First-principles data

HSE run on SrAuAs (P6_3/mmc, No. 194), (11-20) surface plane, slab thickness = 6.7 Å finished: calculated minimum direct band gap = 0.256 eV
r2SCAN+SOC run on Nb2IrPdSi2 (Pmc2_1, No. 26), Zn_Si (site 1 of 2), substituted fraction x = 1/8 (remark: doubtful: it includes the strain energy of another functional's geometry) finished: energy of substitution = 1.52 eV